Simulation summary

Q: What does DFT (LDA) give for AbA/BcB/CaC/AcA-stacked 4-layer WS₂ (stacking listed bottom to top, anions in uppercase) (remark: not checked against measurements)?
A: The valence band edge referenced to the upper vacuum level is -5.342 eV and the CBM vs. vacuum (top surface) is -4.353 eV.

Task: estimate the rev-vdW-DF2 result for a 3-layer stack of H-MoTe2 in AbA CaC AcA stacking (sites lettered from the bottom, anions in capitals) (remark: not checked against measurements).
Answer: valence band edge referenced to the upper vacuum level -4.994 eV and CBM vs. vacuum (top surface) -4.124 eV